Q: What does MACE-MPA-0 (machine-learned potential) give for PdPt4Ni3 (I4/mmm) (remark: without LO-TO splitting)?
A: The ω_max(Γ) is 224 cm^-1.

Q: What does rVV10 give for C15H10O2 (P-1, #2) (remark: without LO-TO splitting)?
A: The ω_max(Γ) is 3145 cm^-1.

Q: What does rVV10 give for C5H10CdN4O4S2 (P2_12_12_1, #19) (pressurized to 6 GPa) (remark: without LO-TO splitting)?
A: The ω_max(Γ) is 3437 cm^-1.

Q: What does MACE-MPA-0 (machine-learned potential) give for La2NiCd4Ge2 (I4/mmm, #139) (remark: without LO-TO splitting)?
A: The ω_max(Γ) is 171 cm^-1.

Task: estimate the SevenNet-l3i5 (machine-learned potential) result for La3Mg4Y (P4/mmm, #123) (remark: without LO-TO splitting).
Answer: ω_max(Γ) 175 cm^-1

Task: estimate the PET-OMat-S (machine-learned potential) result for Ta2MoSi2 (P4/mbm, #127) (remark: without LO-TO splitting).
Answer: ω_max(Γ) 463 cm^-1

Task: estimate the DFT-PBEsol result for YAl2GaN4 (Cmmm, #65) (remark: without LO-TO splitting).
Answer: ω_max(Γ) 721 cm^-1

Task: estimate the DFT-PBEsol result for HfCuGa2 (Cmcm) (remark: without LO-TO splitting).
Answer: ω_max(Γ) 258 cm^-1

Task: estimate the rev-vdW-DF2 result for H4PbNCl3 (R3) (remark: without LO-TO splitting).
Answer: ω_max(Γ) 3281 cm^-1

Q: What does MACE-MPA-0 (machine-learned potential) give for HfZr2Ge2 (P3m1, #156) (remark: without LO-TO splitting)?
A: The ω_max(Γ) is 240 cm^-1.

Q: What does MACE-MPA-0 (machine-learned potential) give for Mn2FeIr2CoGa2 (P-4m2) (remark: without LO-TO splitting)?
A: The ω_max(Γ) is 244 cm^-1.

Q: What does r2SCAN+D3(BJ) give for C2H12F6N2Si (methylammonium hexafluorosilicate) (C2/c, #15) (pressurized to 3 GPa) (remark: without LO-TO splitting)?
A: The ω_max(Γ) is 3473 cm^-1.

Q: What does DFT-PBEsol give for V2CrMo (P4/mmm) (remark: without LO-TO splitting)?
A: The ω_max(Γ) is 330 cm^-1.

Q: What does DFT-HSE06 give for Ti4AlC2O (P-6m2, #187) (remark: without LO-TO splitting)?
A: The ω_max(Γ) is 698 cm^-1.

Q: What does DFT-PBEsol give for cubic sodium selenoantimonate (pressurized to 6 GPa) (remark: without LO-TO splitting)?
A: The ω_max(Γ) is 265 cm^-1.

Q: What does SevenNet-0 (machine-learned potential) give for Fe4PtNi5 (C2/m, #12) (remark: without LO-TO splitting)?
A: The ω_max(Γ) is 260 cm^-1.